Computed values

Calculations on the gas-phase reaction ZnCl(NH2) → ZnCl + NH2 with r²SCAN-D4//PBE0-D3(BJ) (remark: not checked against measurements) yield a ΔH_diss(298 K) of the bond of 327.6 kJ mol⁻¹.

With HSE06 on r²SCAN geometries, we obtain for the embedded four-layer slab with cubic stacking on (0001) in hexagonal indium monophosphide (InP) [P6_3mc, hexagonal] (both faces together, repeated every 55 Å) (remark: not checked against measurements) a calculated band gap of the unfaulted crystal of 1.416 eV.

Calculations on Rh on C's site in 3C-SiC [F-43m] (charge +1, no free-carrier scattering, 1e20 defects/cm³) with PBEsol (partly with r²SCAN force constants) + T-matrix and Boltzmann transport (remark: the same calculation in r2SCAN missed its lab check on dopants that give free carriers; may not be converged in the phonon mesh; from a small supercell, whose images affect the defect strongly) yield a phonon thermal conductivity at 300 K with the defect's mass mismatch but unchanged force constants of 189 W/m·K.

Calculations on MoCl5 adsorbed on a full inhibitor layer of (dimethylamino)trimethylsilane (bound by SiMe3(NMe2) + H* → SiC3H9* + C2H7N; 3.9 per nm²), less one molecule per cell, on non-crystalline Ta2O5 with 4.7 surface OH groups per square nanometer (1.27 nm² cell) with transition-state theory on HSE06-D3(BJ)//r²SCAN+rVV10 (remark: not checked against measurements; one patch of a glass that a learned potential made; the slab has a lower form; with estimated vibrations) yield a log10(k_des/s⁻¹) for molecular desorption at 250 °C of 11.4 and a log10(k_des/s⁻¹) for molecular desorption at 400 °C of 12.6.

Calculations on amorphous Zr2Al2O7 with one added Mo atom (charge +3, mean over cells' lowest sites) with r2SCAN (remark: a learned potential made the glass) yield a Bader partial charge of molybdenum of 1.95 e and a spin moment of the whole cell (N↑ − N↓) of 3 μB.

With r2SCAN, we obtain for an O atom (bonded to 4 Zn; 2.95 Å from the defect) at an O vacancy holding one H (charge -1; as H on metal; the missing O was bonded to 4 Zn; nearest metals Zn at 1.4 Å, Zn at 1.6 Å, Zn at 1.8 Å, Zn at 2.2 Å and Zn at 3.6 Å) in amorphous Ga-Zn mixed oxide with a molar Ga-to-Zn ratio of 1:5 (remark: such values missed their lab check; a learned potential made the glass; metals trap two of the electrons, and in HSE06 such forms are almost never as stable as charge +1) a ¹⁷O QCC (C_Q) of -1.82 MHz and an electric field gradient asymmetry parameter of 0.85.

With ωB97M-V//ωB97X-D3(BJ), we obtain for gaseous TaCl3(NSi2H6) (name: trichloro(disilylamido)tantalum) (remark: not checked against measurements) an IP_ad of 6.49 eV.

With r2SCAN, we obtain for hexagonal zirconium boride (ZrB2) [P6/mmm, hexagonal] a ⟨q_Bader⟩ (Zr) of 1.65 e and a ⟨q_Bader⟩ (B) of -0.83 e.

With LDA on PBEsol geometries, we obtain for randomly placed Al atoms on Lu sites in Al3Lu [Pm-3m] (5.8 per 100 lattice sites, or 23% of the Lu sites) a g(E_F), electronic density of states per atom at the Fermi level of 0.37 states/(eV atom).

Calculations on an O atom (bonded to 2 In and 1 Ga at 1.82 to 2.18 Å) in non-crystalline In–Ga–Zn oxide with [In]:[Ga]:[Zn] = 5:1:3 (defect-free, quenched sample 3) with r²SCAN with semicore states (remark: such values missed their lab check; a learned potential made the glass) yield a ¹⁷O QCC (C_Q) of 5.48 MHz.

With PBEsol, we obtain for C segregated to the coincidence interface between Rh(111) and N-terminated wurtzite AlN(000-1) (one solute atom per 0.75 nm², matched at 4:3 surface cells, rotated by 30°, AlN strained by -0.1% and -0.1%) (remark: not checked against measurements; an idealized interface, with no sites tried inside the AlN) a solute binding energy at the most stable site relative to an interstitial site in bulk Rh, negative if bound of -0.28 eV.

With a mean-field microkinetic model on rev-vdW-DF2 (worse than guessing on published processes), we obtain for thermal ALD of MoSi2 on Si-terminated tetragonal MoSi2(112) from Mo((CH3)3CN)2(N(CH3)2)2, then SiH3N(CH3)2 (doses: 10 Pa for 2 s then 100 Pa for 10 s, with 5 s purges) (remark: this model missed its lab check; growth from the precursor alone may be false; the model has no sink for the precursor's carbon, so any that stays limits growth; saturation is unsure, as dense layers rebuild the surface; self-limited growth, off the film's composition, with solid Si3N4 favoured; not yet steady) a net per-cycle Mo growth at 300 °C of 0.68 atoms/nm² and a net per-cycle Si growth at 300 °C of 0.00 atoms/nm².

With HSE06 on r²SCAN geometries, we obtain for an In atom (neighbours O at 2.11, 2.16, 2.18, 2.20, 2.24 and 2.28 Å; nearest metal Ga at 2.95 Å; 4.35 Å from the defect) at an O vacancy (charge +1; the missing O was bonded to 3 Ga; nearest metals Ga at 1.8 Å, Ga at 2.3 Å, Ga at 2.7 Å, Ga at 2.9 Å and Ga at 3.0 Å) in amorphous In-Ga mixed oxide with a molar In-to-Ga ratio of 1:2 (remark: not checked against measurements; a learned potential made the glass; it may ionize in a larger cell; this method's Ga and In couplings were 30 to 70% too small in two measured radicals; the isotropic part lacks core polarization; this form is never the stable one in HSE06) an A_iso(¹¹⁵In) of 73.5 MHz, a principal value of A(¹¹⁵In) with the smallest magnitude of 73.1 MHz, an intermediate-magnitude principal value of the ¹¹⁵In hyperfine tensor of 73.2 MHz and a principal ¹¹⁵In hyperfine coupling constant of greatest magnitude of 74.2 MHz.

With r2SCAN, we obtain for an O atom (bonded to 3 In and 1 Ga; 3.06 Å from the defect) at an O vacancy (charge 0; the missing O was bonded to 1 In, 1 Ga and 2 Zn; nearest metals Ga at 1.7 Å, Zn at 1.8 Å, Zn at 1.9 Å, In at 2.6 Å and Ga at 3.3 Å) in non-crystalline In–Ga–Zn oxide with [In]:[Ga]:[Zn] = 3:1:2 (remark: such values missed their lab check; a learned potential made the glass) a ¹⁷O QCC (C_Q) of 3.09 MHz and an electric field gradient asymmetry parameter of 0.74.

Calculations on the band of the O-H stretch of weakly hydrogen-bonded OH bonded to Si (one mode per cell) at the reacting site after the step O-H* + HfCp(NMe2)3 → O-Hf(C5H5)(NMe2)2* + HNMe2 on low-cristobalite SiO2(101) (single-silanol coverage: 4.9 nm⁻²) (1.6 nm² cell) with PBEsol (remark: the product may have lower forms) yield a bond length averaged over the stretching bonds of 0.980 Å.

Calculations on lone iridium atom on a free-standing one-layer 1T-HfSe2 membrane with one missing Se atom in the top face (where it lands from above, in a periodic sheet of 47 atoms) with r²SCAN+rVV10 (remark: the spin state depends on the k-mesh) yield a HOMO energy relative to the vacuum level on the atom's side of -5.88 eV and a lowest unoccupied level relative to vacuum on the atom side of -5.85 eV.

With HSE06 on r²SCAN geometries, we obtain for an O atom (bonded to 3 Zn; 3.76 Å from the defect) at interstitial H (charge -1; as H on metal; nearest metals Ga at 1.6 Å, Zn at 2.1 Å, In at 2.7 Å, Zn at 3.2 Å and Ga at 3.3 Å) in non-crystalline In–Ga–Zn oxide with [In]:[Ga]:[Zn] = 1:3:6 (remark: such values missed their lab check; a learned potential made the glass; usually not the lowest form at this charge; includes a lasting rearrangement of the glass) a ¹⁷O QCC (C_Q) of 3.15 MHz.

With HSE06 on r²SCAN+rVV10 geometries, we obtain for polar orthorhombic (Pca21) Hf0.5Zr0.5O2 with Sc on 6.25% of the cation sites and compensating vacancies on 1.56% of the O sites ((111) film at -3% biaxial strain, one quasi-random Hf15Zr15Sc2O63 cell, lowest unconstrained path found for polarization reversal in 32 formula units) a calculated bandgap (at the transition state) of 5.42 eV.

With rev-vdW-DF2, we obtain for WO2Cl2 adsorbed on the clean Cu(111) surface (coverage 1.14 per nm², reacted: split into WO2Cl (on Cu) and Cl (on Cu), 1 W-Cl bond opened) (remark: the same calculation in r2SCAN+rVV10 missed its lab check; other products may be lower) a reactive adsorption energy from the gas (negative if exothermic) of -1.29 eV.

Calculations on interstitial C near the interface of SiO2 on the polar faces of 4H-SiC (0.9 Å into the amorphous SiO2 from interface 2, the C face, (000-1), of 4H-SiC against SiO2, bonded to 2 O + 1 Si at charge +1, bonded to 2 O + 2 Si at charge -2) with HSE06 (remark: one site in one model; one charge is only metastable; includes a wider rearrangement of the stack; the defect moves or rebonds away from this site; this method missed its lab check; includes rebonding) yield a vertical +1 → 0 trap level referenced to the VBM of 4H-SiC of 1.09 eV, an E(q = 0, geometry of q = +1) − E(q = 0, relaxed geometry) of 1.41 eV and a 1D configuration coordinate offset ΔQ, charge states +1/0 of 4.1 amu^½ Å.

With r²SCAN+rVV10, we obtain for one Mg atom on free-standing pristine monolayer 1H-MoSe2 (where it lands, in a periodic sheet of 81 atoms) a HOMO energy relative to the vacuum level on the atom's side of -4.44 eV and a lowest unoccupied level relative to vacuum on the atom side of -3.91 eV.

Calculations on the gas-phase dissociative ionization e⁻ + Mo(O)Et → MoEt + O⁺ + 2 e⁻ with r²SCAN-D4//ωB97X-D3(BJ) (remark: not checked against measurements) yield a thermochemical threshold at 0 K of 19.85 eV.

Calculations on the reaction O-H* + MoF6 → O-MoF5* + HF (with that O pulled off the surface) on non-crystalline HfO2 with 6.7 surface OH groups per square nanometer (1.19 nm² cell) with r²SCAN+rVV10 (remark: this method missed its lab check on barriers; a higher saddle may lie on the way; a lower path may exist; one patch of a glass that a learned potential made; other bonds change too) yield a TS energy relative to separated reactants of -1.55 eV.

With r²SCAN+rVV10//rev-vdW-DF2, we obtain for the formation of Ru* and PF3* from Ru(PF3)* on Ru(0001) precovered with 9.8 × 10¹⁴ O atoms/cm² (1.02 nm² cell) (remark: this method puts whole depositions too far uphill; the layer rearranges into a higher form than its reference, and a lower one may exist) a ΔE_r (each adsorbed species calculated separately) of 0.01 eV.

With rev-vdW-DF2 with spin-orbit coupling, we obtain for the AbA CaC AbA CaC AbA stacking polytype of 5-layer MoS2 (sites lettered from the bottom, anions in capitals) (remark: not checked against measurements) a valence band maximum at the Γ point with respect to the top-surface vacuum level of -5.552 eV, a layer 1 contribution to the VBM (layers counted from the bottom) of 5 %, a layer 2 contribution to the VBM (layers counted from the bottom) of 24 %, a layer 3 contribution to the VBM (layers counted from the bottom) of 40 %, a layer 4 contribution to the VBM (layers counted from the bottom) of 24 % and a layer 5 contribution to the VBM (layers counted from the bottom) of 5 %.

Calculations on an O atom (bonded to 1 In and 3 Zn at 1.89 to 2.13 Å) in non-crystalline In–Ga–Zn oxide with [In]:[Ga]:[Zn] = 4:2:3 (defect-free, quenched sample 3) with HSE06 on r²SCAN geometries (remark: such values missed their lab check; a learned potential made the glass) yield a ¹⁷O QCC (C_Q) of -2.65 MHz.

Calculations on gaseous Pd(allyl) (name: (allyl)palladium) with r²SCAN-D4//ωB97X-D3(BJ) (remark: not checked against measurements) yield a vertical ionization energy of 6.49 eV, an IP_ad of 6.35 eV, an electron affinity (adiabatic, anion rearranged) of 0.99 eV and a VDE of the rearranged anion of 1.27 eV.

With ωB97M-V//ωB97X-D3(BJ), we obtain for the gas-phase dissociation Se(NHMe)2⁺ → Se(NHMe) + NHMe⁺ (rearranged) (remark: not checked against measurements) a fragmentation energy at 0 K of 0.41 eV.

With harmonic transition-state theory on RPBE//rev-vdW-DF2, we obtain for cyclo[C(CH2CH3)(SiI3)CHCHCHCH]* decomposition to adsorbed ethylcyclopentadienyl and SiI3* over Si-terminated CoSi2(111) (remark: the reactant is unbound in this method, so this means little) a base-10 logarithm of the forward reaction rate constant in s⁻¹ at 200 °C of -1.5, a base-10 logarithm of the forward reaction rate constant in s⁻¹ at 300 °C of 0.9 and a base-10 logarithm of the forward reaction rate constant in s⁻¹ at 400 °C of 2.6.

With rev-vdW-DF2, we obtain for Rh(CH3)F5 adsorbed on Al/Rh-terminated RhAl(110) (remark: this method missed its lab check; some starts fell apart, so it may be short-lived) an energy of formation from Rh(s), CH4(g), HF(g) and H2(g) of 1.19 eV.

With r²SCAN on r²SCAN+rVV10 geometries, we obtain for one NH3 molecule in organosilicate glass (SiCOH) with two methyl groups to three Si (modelled as Si27C18O45H54) (at one cell's lowest site, centred 1.19 Å from the nearest atom of the undisturbed glass, closest contact H to H 2.44 Å) (remark: not checked against measurements; the glass is a bond-switching model) a solution energy E_sol (gas-phase reference, negative = bound) of -0.21 eV.

With RPBE on r²SCAN+rVV10 geometries, we obtain for (0001)-oriented wurtzite Al0.67Sc0.33N between shorted (111)-oriented aluminum electrodes (6 cation planes thick, ordered alloy with zigzag chains of the rarer cation, fcc Al strained to fit the film, abrupt single-domain model) (remark: not checked against measurements; the film is so thin that its interfaces distort its middle; an electrode reconstructed) an out-of-plane electric field E_z inside the film (negative if antiparallel to P) of 1.4 MV/cm.